Q: What does PBEsol give for trigonal Ba3MnSb2O6 (P-3m1, trigonal) (P = 6 GPa)?
A: The density of states within about 0.4 eV of the Fermi energy is 0.186 states/eV per atom, the spin polarization near the Fermi level is 32.82 % and the largest single-site spin moment (m_max) is 3.830 μ_B.